Calculated properties

Formula  System  Method  Remark  ω_harm (intensity-weighted mean) [cm^-1]  Harmonic freq. (deuterated, H → D) [cm^-1]
α-cristobalite SiO2(101) with 4.9 single silanols per nm²  band of the Si-O stretch of OH bonded to Si (mixed with the bend of OH bonded to Si; motion of the slab's own bonds; the higher in wavenumber of 2 such; 6 modes per cell) at the reacting site before the step O-HfCl3* + Me2NNH2 → O-HfCl2(NHNMe2)* + HCl (earlier: HfCl4 binds at O-H and loses Cl as HCl), 1.6 nm² cell  r²SCAN+rVV10  such values missed their lab check in r2SCAN+rVV10  941  888